First-principles data

At the r2SCAN+rVV10//rev-vdW-DF2 level, adsorbed AlHI on Al/Sc-terminated Al3Sc(111) (remark: the same calculation in rev-vdW-DF2 missed its lab check) shows an E_form (ref. Al(s), HI(g)) of -1.99 eV.

At the PBEsol on HSE06 geometries level, the model's 6 O atoms bonded to four Al in the amorphous Al2O3 in a stack of all-amorphous Al2O3-on-InGaZn4O7 stack (remark: atoms' shifts narrowly missed their lab check; one small model of the interface; includes this model's interface dipole) shows a mean initial-state O 1s core-level shift (CLS), referenced to the average BE inside the a-InGaZn4O7 of -0.64 eV, a lowest initial-state contribution to the oxygen 1s chemical shift from the mean peak position inside the amorphous InGaZn4O7 of -1.04 eV and a maximum O 1s binding-energy shift in the initial-state approximation, referenced to the mean in the amorphous InGaZn4O7 interior of -0.05 eV.

According to ωB97X-D3(BJ), gaseous GaH3(PH3)⁻ (doublet, rearranged, anion of: trihydrido(phosphine)gallium) has a zero-point energy of 1.111 eV, a lowest harmonic vibrational frequency of 34 cm⁻¹ and a highest harmonic frequency of 2434 cm⁻¹.

At the PBEsol ΔSCF on r2SCAN+rVV10 geometries level, an Al atom (in CH5AlN; bonded to N and C, and to 3 N of the surface) of the adsorbed product of the step N-AlMe2* + NH3 → N-AlMe(NH2)* + CH4 (earlier: AlMe3 monomer binds at N-H and loses Me as CH4) on β-Si3N4(0001) (6.0 NH2/nm², 6.0 NH/nm²) (at a coverage of 0.67/nm²) (remark: its lab check passed, but had no case like this; its calibration, in a metal, may not carry over; the product may have lower forms) shows a binding energy Eb of the aluminum 2p3/2 level with respect to the vacuum level of the surface without adsorbates (calibrated to one measured line) of 76.90 eV.

According to DFT-r2SCAN, an O atom (bonded to 3 In and 1 Zn; 3.04 Å from the defect) at interstitial H (charge -1; as a hydroxyl; nearest metals In at 2.6 Å, Zn at 2.7 Å, In at 2.7 Å, In at 2.7 Å and In at 2.8 Å) in amorphous In-Ga-Zn oxide (In:Ga:Zn = 2:1:2) (remark: such values missed their lab check; a learned potential made the glass; it may ionize in a larger cell; metals trap two of the electrons, and in HSE06 such forms are almost never as stable as charge +1; includes a lasting rearrangement of the glass) has a C_Q (e²qQ/h) of ¹⁷O of 0.74 MHz and a quadrupolar asymmetry of 0.36.

At the RPBE//rev-vdW-DF2 level, CHCH2CCCHCHC* → CHCHCCCHCHC* + H* on Ir(211) (remark: not checked against measurements) shows an energy change of the surface reaction, each species adsorbed on its own of -0.33 eV.

According to RPBE//rev-vdW-DF2, the reaction SiC* → C* + Si* on Si-terminated TaSi2(10-12) (remark: not checked against measurements; the surface itself rearranges) has an energy change of the surface reaction, each species adsorbed on its own of 0.92 eV.

At the r2SCAN-D4//ωB97X-D3(BJ) level, the gas-phase dissociative ionization e⁻ + AlH(OtBu) → AlH⁺ + OtBu + 2 e⁻ (remark: not checked against measurements) shows a thermochemical onset at 0 K of 11.67 eV.

According to r2SCAN ΔSCF on r2SCAN+rVV10 geometries, an O atom (in C6H15HfO3; bonded to C and Hf; one of 3 alike) of the adsorbed product of the step O-H* + Hf(OEt)4 → O-Hf(OEt)3* + EtOH on α-cristobalite SiO2(101) with 4.9 single silanols per nm² (coverage 0.61 per nm²) (remark: not checked against measurements; the product may have lower forms) has a core-level O 1s binding-energy shift (relative to O bonded to C and Hf in gaseous Hf(OEt)4) of 0.06 eV, an initial-state part of the O 1s shift (relative to O bonded to C and Hf in gaseous Hf(OEt)4) of 0.64 eV and a final-state (screening) part of the O 1s shift (relative to O bonded to C and Hf in gaseous Hf(OEt)4) of -0.58 eV.

At the HSE06 on r2SCAN geometries level, an In atom (neighbours O at 2.07, 2.10, 2.13, 2.15 and 2.17 Å; nearest metal Ga at 3.02 Å; 2.26 Å from the defect) at an O vacancy (charge +2; the missing O was bonded to 1 In, 1 Ga and 1 Zn; nearest metals Zn at 2.0 Å, In at 2.3 Å, Ga at 2.9 Å, Zn at 3.2 Å and Ga at 3.3 Å) in low-density amorphous InGaZnO4 (4.75 g/cm³) (remark: such values missed their lab check, which had only other elements; a learned potential made the glass) shows a C_Q (e²qQ/h) of ¹¹⁵In of 211 MHz and a quadrupolar asymmetry of 0.67.

According to DFT-r2SCAN, a Ga atom (bonded to 4 O; 2.53 Å from the defect) at interstitial H (charge -1; as H on metal; nearest metals Zn at 1.7 Å, Zn at 1.7 Å, Ga at 2.5 Å, Zn at 3.0 Å and Ga at 3.2 Å) in amorphous In-Ga-Zn oxide (In:Ga:Zn = 1:1:2) (remark: such values missed their lab check; a learned potential made the glass; usually not the lowest form at this charge) has a ⁷¹Ga NMR quadrupolar coupling parameter C_Q of -25.3 MHz and a quadrupolar asymmetry of 0.62.

According to DFT-HSE06, the nitrogen–oxygen complex (N_{i}–O_{i}) in 4H-CSi (4H polytype, charge 0, spin 1/2, about Cs symmetry, nucleus: Si with 4 C at 1.84 to 1.89 Å, 2.67 Å from the atom with the most spin, mean of 2 alike) (remark: this charge is never the stable one; the isotropic part lacks core polarization) has an isotropic HFCC of ²⁹Si of -88.3 MHz and an axial component b of the ²⁹Si hyperfine tensor (A∥ = a + 2b) of -15.9 MHz.

According to r2SCAN + Boltzmann transport, flat, adsorbate-free Al-terminated (111) surface of B32-LiAl (slab cut with (Li) as the second layer, 0.92 Å beneath the top one, primitive surface mesh) (remark: this method missed its lab check on pure metals) has a diffuse scattering fraction 1 - p (0 for specular scattering) of 0.755, a thickness-normalized surface resistivity contribution, Δρ·t per surface, thick film of 57.25 μΩ cm nm, a diffuse scattering fraction 1 - p before relaxation (0 for specular scattering) of 0.758 and a resistivity increase due to surface scattering times film thickness, per surface, for thick films with specularity set to zero of 75.81 μΩ cm nm.

According to PBE0-D3(BJ)//ωB97X-D3(BJ), the homogeneous gas reaction in which TaF5 and AlI3 swap ligands to yield TaF4I and AlFI2 (remark: not checked against measurements) has an enthalpy change of the reaction at 298 K of 18.6 kJ mol⁻¹.

According to r2SCAN+rVV10, trimethyl(pyrrolidino)silane adsorbed on bare θ-TaN(0001), ending in Ta (adsorbed without dissociation, 1.12/nm²) (remark: the surface is metastable, as it has a lower form; at best metastable, as a reacted form is lower in r2SCAN+rVV10) has a surface distortion energy of 0.18 eV, an adsorbate deformation energy of 0.50 eV, an interaction energy of the deformed adsorbate and surface of -1.94 eV and a non-local dispersion part of the adsorption energy of -0.86 eV.

According to DFT (LDA), wurtzite GaN with Mg on 8.33% of the cation sites and Ti on 8.33% of the cation sites ((0001) film at +2% biaxial strain, one quasi-random Ga40Mg4Ti4N48 cell, single domain) (remark: not checked against measurements) has an e33 of 1.41 C/m², an e31 of -0.28 C/m², an e15 of -0.18 C/m² and an effective piezoelectric stress coefficient e31,f of a clamped film of -0.75 C/m².

At the ωB97M-V//ωB97X-D3(BJ) level, gaseous SiF(OSiMe3) (name: fluoro(trimethylsiloxo)silicon) (remark: not checked against measurements) shows an adiabatic ionization energy of 9.10 eV.

According to scalar-relativistic r2SCAN, an isolated pair of neutral Na and Os atoms (lowest electronic state found, spin-unrestricted) has a ⟨S²⟩ value at R = 2 Å of 3.82, a ⟨S²⟩ value at R = 2.2 Å of 3.82 and a ⟨S²⟩ value at R = 2.4 Å of 3.83.

At the DD-r2SCAN level, a vacancy on the oxygen sublattice (V_{O}) in α-Al2O3 (net magnetization 0 μB (q = 0), 1 μB (q = -1)) (remark: one charge is never the lowest (negative U); from an extrapolated curve; such values missed their lab check) shows a relaxation energy in charge state -1, from the equilibrium geometry of charge state 0 of 1.70 eV and a dimensionless Huang–Rhys coupling constant S for the defect relaxing in charge state -1 from its charge 0 geometry of 39.

According to scalar-relativistic r2SCAN, an isolated pair of neutral C and Al atoms (lowest electronic state found, head-on collision, by centre-of-mass energy) (remark: not checked against measurements) has a classical turning point at 1 eV of 1.406 angstrom, a classical turning point at 3 eV of 1.334 angstrom, a classical turning point at 10 eV of 1.178 angstrom, a classical turning point at 30 eV of 0.938 angstrom, a classical turning point at 100 eV of 0.656 angstrom and a classical turning point at 300 eV of 0.4576 angstrom.

According to r2SCAN+rVV10, one Ne atom in methyl-terminated OSG (SiCOH) with Me/Si = 1.0 (Si22C22O33H66 cell) (remark: not checked against measurements; the glass is a bond-switching model) has a solution energy E_sol at the lowest-energy site (gas-phase reference, negative = bound, median over 5 simulation cells) of -0.12 eV and a median solution energy over 5 cells with zero-point correction (most favourable site in each, relative to the free gas, negative if bound) of -0.11 eV.

According to r2SCAN+rVV10, an isolated slab with 8 metal-atom layers built from bulk P42/nmc Hf0.5Zr0.5O2 in the (100) orientation (hkl for a 3.6 × 3.6 × 5.2 Å cell, Hf/Zr planes alternating, 3 × (O → NH) per face per 37 Å²) (remark: not checked against measurements; it may have no barrier to the lower form; only metastable) has a bond length averaged over cation layer 1 as counted from each of the two surfaces of 2.147 angstrom, a bond length averaged over cation layer 2 as counted from each of the two surfaces of 2.164 angstrom, a bond length averaged over cation layer 3 as counted from each of the two surfaces of 2.174 angstrom and a bond length averaged over cation layer 4 as counted from each of the two surfaces of 2.150 angstrom.

At the ωB97X-D3(BJ) level, the pre-reaction complex of the gas-phase ligand exchange RhCl3 + AlI3 → RhCl2I + AlClI2 (multiplicity = 1) shows an aluminum–chlorine distance for the bond that the reaction forms of 2.45 angstrom and a Mayer bond index of the Al-Cl bond that the reaction creates of 0.44.

At the ωB97M-V/SMD//B3LYP-D4 level, the H3PO4-promoted aqueous-phase hydrolysis of the Si-O linkage in the Si(OSiH3)F2-OSiH3 cluster representing SiO2 (3 additional explicit water molecules, 1 M etchant, associative mechanism) (remark: this method missed its lab check; the change with temperature is unreliable) shows a ΔG‡(80 °C, largest rise from reactants or any earlier minimum) of 69.1 kJ mol⁻¹, a log10 of the Eyring rate constant per bond (s⁻¹) at 80 °C and 1 M etchant of 2.7, a ΔG‡(160 °C, largest rise from reactants or any earlier minimum) of 86.6 kJ mol⁻¹ and a log10 of the Eyring rate constant per bond (s⁻¹) at 160 °C and 1 M etchant of 2.5.

According to r2SCAN+rVV10, O-deficient, Al-doped monoclinic Hf0.5Zr0.5O2 (P21/c), 12.5% of cation sites holding Al and 3.12% of O sites empty for charge neutrality (polar-phase (111) in-plane lattice, ε∥ = +2%, this phase in its lowest-energy epitaxial orientation, single quasirandom Hf14Zr14Al4O62 supercell) has an Al effective coordination number of 5.3, an average bond length of Al of 1.908 angstrom, a Hf effective coordination number of 6.4, an average bond length of Hf of 2.111 angstrom, a Zr effective coordination number of 6.5 and an average bond length of Zr of 2.133 angstrom.

At the scalar-relativistic r2SCAN level, a pair of neutral Br and Rb atoms in vacuum (pair potential normalized to the Coulomb repulsion of the bare nuclei, lowest electronic state obtained) (remark: not checked against measurements) shows a screening function of the repulsive pair potential at 2.2 Å of -0.000116 and a screening function of the repulsive pair potential at 2.4 Å of -0.000360.

At the transition-state theory on r2SCAN+rVV10 level, the reaction Ru(EtCp)2 → C14H17Ru* + H* (by C-H scission, on the surface's metal atoms; Ru(EtCp)2 = bis(ethylcyclopentadienyl)ruthenium) at a full inhibitor layer of benzotriazole (bound by benzotriazole → C6H4N3* + ½ H2; 5.0 per nm²) on bare TiN(100) surface (cell footprint 1.78 nm², gas pressure set to 10 Pa) (remark: not checked against measurements; from a constrained structure, not a true saddle; with estimated vibrations) shows an Arrhenius activation energy at 250 °C, relative to the adsorbed state of 4.89 eV, a lg(A/s⁻¹) for the forward reaction of the adsorbed reactant, T = 250 °C of 13.5, a log10 k_fwd (k_fwd in s⁻¹, adsorbed reactant) at 250 °C of -33.6 and a log10 γ (γ = reaction probability per collision) at 250 °C of -46.4.

At the rev-vdW-DF2 level, the reaction AlH(acac)* → Al(acac)* + H* on Al/Co-terminated CoAl(110) (acac: acetylacetonate) (remark: this method puts whole depositions too far uphill) shows an energy change of the surface reaction, each species adsorbed on its own of -0.08 eV.

At the LAK on r2SCAN geometries level, an O atom (bonded to 3 In; 1.78 Å from the defect) at interstitial H (charge +1; as a hydroxyl; nearest metals Zn at 2.3 Å, Zn at 2.4 Å, Zn at 2.8 Å, In at 2.9 Å and Zn at 2.9 Å) in amorphous multicomponent oxide with In, Ga and Zn cations in a mole ratio of 4:2:3 (remark: such values missed their lab check; a learned potential made the glass) shows a C_Q (e²qQ/h) of ¹⁷O of 2.65 MHz.

At the DFT-r2SCAN level, wurtzite GaN co-doped with Ca (8.33% of cation sites) and Si (8.33% of cation sites) (film orientation (0001), +2% biaxial strain, single quasi-random Ga40Ca4Si4N48 supercell, mono-domain) (remark: not checked against measurements) shows an e33 of 1.06 C/m², an e31 of -0.19 C/m², an e15 of -0.17 C/m² and an effective piezoelectric stress coefficient e31,f of a clamped film of -0.52 C/m².

At the DFT (LDA) level, a perovskite cell of 4 SrTiO3 units with 3 of its strontium atoms replaced by barium (most stable configuration found, fully relaxed cell) (remark: not checked against measurements; a lower form of the perovskite cell exists) shows an energy measured from the phase-separated perovskites 0.25 SrTiO3 + 0.75 BaTiO3 of 18.9 meV per formula unit.

At the RPBE//PBE0-D3(BJ) level, the gas-phase reaction RuOF3 → RuF3 + O (remark: not checked against measurements) shows a reaction enthalpy ΔrH at T = 298 K of 453.2 kJ mol⁻¹.